Simulation summary

## LiFe4CrO8 (No. 12)
r2SCAN+U results
effective mass of holes in the b direction: 2.9 m0
hole mass 10° off the bc-plane normal: 4.0 m0
effective mass of holes at 10° to the c-axis: 9.3 m0